Formula; Space group; Case; Functional; Remark; Result
trigonal ordered ZnS0.5Se0.5; P3m1; (11-20) surface plane, slab thickness = 3.9 Å; DFT-PBE; -; "average distance from each atom to its closest neighbor 2.304 Å; extent of the slab's atomic coordinates along the surface normal 2.492 Å; minimum nearest-neighbour distance 2.268 Å"
InAl6; -; (100) thin film, roughly 14 Å in thickness, a {221} face of the cubic parent, outermost aluminum substituted with tin; DFT-PBEsol; -; "average distance from each atom to its closest neighbor 2.815 Å; geometric thickness (center to center of the outermost atoms) 14.56 Å; first-neighbor distance from a substitutional site to the film's host atoms 2.897 Å"
wurtzite gallium(III) antimonide; P6_3mc; (10-10) surface plane, slab thickness = 11.4 Å; DFT-PBE; -; "average distance from each atom to its closest neighbor 2.661 Å; extent of the slab's atomic coordinates along the surface normal 9.452 Å; minimum nearest-neighbour distance 2.611 Å"
Ta2Sn2Se3S5; -; two-dimensional (2D) nanosheet; DFT-PBEsol; -; "average distance from each atom to its closest neighbor 2.500 Å; geometric thickness (center to center of the outermost atoms) 3.213 Å; unit cell dimension a 7.054 Å; unit-cell edge length b 13.15 Å; avg. distance from S to its 3 NNs 2.538 Å; avg. distance from Se to its 3 NNs 2.665 Å"
D1a WNi4; -; (110) surface plane, slab thickness = 4.0 Å; DFT-PBEsol; -; "average distance from each atom to its closest neighbor 2.440 Å; extent of the slab's atomic coordinates along the surface normal 3.060 Å; minimum nearest-neighbour distance 2.437 Å"
orthorhombic In2AlNAs2; Imm2; (100) surface plane, slab thickness = 7.7 Å; DFT-PBE; -; "average distance from each atom to its closest neighbor 2.290 Å; extent of the slab's atomic coordinates along the surface normal 6.486 Å; minimum nearest-neighbour distance 1.852 Å"
indium monoarsenide; -; (110) thin film, ca. 9 Å thick, outermost arsenic exchanged for phosphorus; DFT-PBEsol; -; "average distance from each atom to its closest neighbor 2.563 Å; geometric thickness (center to center of the outermost atoms) 6.738 Å; first-neighbor distance from a substitutional site to the film's host atoms 2.547 Å"
monoclinic Co2Al3; C2/m; (100) surface plane, slab thickness = 14.8 Å; DFT-PBEsol; doubtful: the cells may differ in a second way, such as a distortion that only some of them made, so their differences needn't come from the stated change; "average distance from each atom to its closest neighbor 2.411 Å; extent of the slab's atomic coordinates along the surface normal 12.74 Å; minimum nearest-neighbour distance 2.350 Å"
CuPt-ordered Al0.5Ga0.5As; -; (11-20) surface plane, slab thickness = 6.0 Å; DFT-PBEsol; -; "average distance from each atom to its closest neighbor 2.453 Å; extent of the slab's atomic coordinates along the surface normal 4.504 Å; minimum nearest-neighbour distance 2.439 Å"
orthorhombic TaW; Cmme; (110) surface plane, slab thickness = 9.2 Å; DFT-r2SCAN; -; "average distance from each atom to its closest neighbor 2.656 Å; extent of the slab's atomic coordinates along the surface normal 7.807 Å; minimum nearest-neighbour distance 2.523 Å"
monoclinic Hf2ZrS2Se4; Cm; two-dimensional (2D) nanosheet, 2L; PBE+D3(BJ); -; "average distance from each atom to its closest neighbor 2.599 Å; geometric thickness (center to center of the outermost atoms) 9.281 Å; average spacing between neighboring layers 6.012 Å"
layered hexagonal aluminium nitride; P6_3/mmc; (11-20) surface plane, slab thickness = 6.6 Å; DFT-PBE; -; "average distance from each atom to its closest neighbor 1.884 Å; extent of the slab's atomic coordinates along the surface normal 5.047 Å; minimum nearest-neighbour distance 1.873 Å"
Sr2CuO4; -; (001) film, about 12 Å thick (on the ordered crystal's own axes), with Ca for the outermost Sr; DFT-PBEsol; -; "average distance from each atom to its closest neighbor 2.057 Å; geometric thickness (center to center of the outermost atoms) 9.875 Å; first-neighbor distance from a substitutional site to the film's host atoms 2.412 Å"
LiAsSe2; C2/m; (110) surface, 5.4 Å film; DFT-PBEsol; -; "average distance from each atom to its closest neighbor 2.443 Å; extent of the slab's atomic coordinates along the surface normal 3.064 Å; minimum nearest-neighbour distance 2.350 Å"
trigonal K2Ge2CS; P3m1; (11-20) surface plane, slab thickness = 3.5 Å; DFT-PBE; -; "average distance from each atom to its closest neighbor 2.410 Å; extent of the slab's atomic coordinates along the surface normal 3.613 Å; minimum nearest-neighbour distance 1.848 Å"
RuRhAl2; -; (110) thin film, ca. 10 Å thick, outermost aluminum exchanged for titanium; DFT-PBEsol; -; "average distance from each atom to its closest neighbor 2.543 Å; geometric thickness (center to center of the outermost atoms) 8.506 Å; first-neighbor distance from a substitutional site to the film's host atoms 2.532 Å"
trigonal Hf2N2Se; P-3m1; (10-11) surface plane, slab thickness = 5.6 Å; DFT-r2SCAN; -; "average distance from each atom to its closest neighbor 2.150 Å; extent of the slab's atomic coordinates along the surface normal 4.142 Å; minimum nearest-neighbour distance 1.962 Å"
tetragonal CoAg; P4/nmm; (110) surface plane, slab thickness = 3.9 Å; DFT-PBEsol; -; "average distance from each atom to its closest neighbor 2.455 Å; extent of the slab's atomic coordinates along the surface normal 2.012 Å"
PdAg3; I4/mmm; (100) surface, 10.3 Å film; DFT-PBE; -; "average distance from each atom to its closest neighbor 2.841 Å; extent of the slab's atomic coordinates along the surface normal 8.253 Å; minimum nearest-neighbour distance 2.801 Å"
2H-TaS2; P63/mmc; sheet, 1 layer; PBE+D3(BJ); -; "average distance from each atom to its closest neighbor 2.472 Å; geometric thickness (center to center of the outermost atoms) 3.136 Å; unit cell dimension a 3.311 Å"
tetragonal HfCoNiSi2; I-4m2; (100) surface plane, slab thickness = 7.4 Å; DFT-r2SCAN; -; "average distance from each atom to its closest neighbor 2.297 Å; extent of the slab's atomic coordinates along the surface normal 5.952 Å; minimum nearest-neighbour distance 2.178 Å"
rhombohedral NaSmS2; R-3m; (11-20) surface plane, slab thickness = 4.0 Å; DFT (LDA); -; "average distance from each atom to its closest neighbor 2.613 Å; extent of the slab's atomic coordinates along the surface normal 1.979 Å; minimum nearest-neighbour distance 2.591 Å"
hcp Cu; P63/mmc; (10-10) surface, 10.9 Å film; DFT-PBEsol; -; "average distance from each atom to its closest neighbor 2.491 Å; extent of the slab's atomic coordinates along the surface normal 9.308 Å; minimum nearest-neighbour distance 2.461 Å"
Ni2PAs; P-6m2; (11-20) surface, 5.2 Å film; DFT-PBEsol; -; "average distance from each atom to its closest neighbor 2.239 Å; extent of the slab's atomic coordinates along the surface normal 3.773 Å; minimum nearest-neighbour distance 2.180 Å"
Y2Ni2SiTe; R3m; (11-20) surface, 8.6 Å film; DFT (LDA); -; "average distance from each atom to its closest neighbor 2.459 Å; extent of the slab's atomic coordinates along the surface normal 6.765 Å; minimum nearest-neighbour distance 2.329 Å"
orthorhombic TiSiGe; F222; (110) surface plane, slab thickness = 8.4 Å; DFT-PBEsol; -; "average distance from each atom to its closest neighbor 2.527 Å; extent of the slab's atomic coordinates along the surface normal 7.485 Å; minimum nearest-neighbour distance 2.487 Å"
orthorhombic ZrNiSi2; Pmn2_1; (010) surface plane, slab thickness = 17.2 Å; DFT-PBE; -; "average distance from each atom to its closest neighbor 2.447 Å; extent of the slab's atomic coordinates along the surface normal 15.28 Å; minimum nearest-neighbour distance 2.321 Å"
orthorhombic ordered Hf0.5Zr0.5O2; Pmmn; (010) surface plane, slab thickness = 5.4 Å; DFT-PBE; -; "average distance from each atom to its closest neighbor 2.068 Å; extent of the slab's atomic coordinates along the surface normal 3.975 Å; minimum nearest-neighbour distance 2.037 Å"
orthorhombic Ti2NbN3; Immm; (001) surface plane, slab thickness = 9.1 Å; DFT-PBEsol; -; "average distance from each atom to its closest neighbor 2.060 Å; extent of the slab's atomic coordinates along the surface normal 7.580 Å; minimum nearest-neighbour distance 1.987 Å"
trigonal GaAlNAs; P3m1; (11-20) surface plane, slab thickness = 5.3 Å; DFT-PBEsol; -; "average distance from each atom to its closest neighbor 2.017 Å; extent of the slab's atomic coordinates along the surface normal 4.541 Å; minimum nearest-neighbour distance 1.829 Å"
PbSe; Cmcm; sheet, 3 layers; rev-vdW-DF2; -; "average distance from each atom to its closest neighbor 2.834 Å; geometric thickness (center to center of the outermost atoms) 14.88 Å; average spacing between neighboring layers 6.018 Å"
tetragonal ordered MnSe0.5Te0.5; P4mm; two-dimensional (2D) nanosheet, 1 monolayer; rev-vdW-DF2; -; "average distance from each atom to its closest neighbor 2.422 Å; geometric thickness (center to center of the outermost atoms) 3.341 Å; unit cell dimension a 3.616 Å"